4H-silicon carbide, lithium on the carbon site (LiC), 4H polytype, C k site, charge state +1, off-site Li resembling an interstitial-vacancy pair, free-carrier scattering neglected, directionally averaged | r2SCAN + T-matrix and Boltzmann transport (remark: this method missed its lab check on dopants that give free carriers; the defect's scattering is probably a little low) | threshold defect concentration (10% decrease in lattice thermal conductivity κ_lat, 300 K) 2e+18 cm^-3 | threshold defect concentration (50% decrease in lattice thermal conductivity κ_lat, 300 K) 3.3e+19 cm^-3